First-principles data

compound  symmetry  method  ρph(300 K) along the best-conducting direction (r2SCAN, SOC-corrected where applicable) [μΩ-cm]
RbAgCd₂  #160  r²SCAN  12.59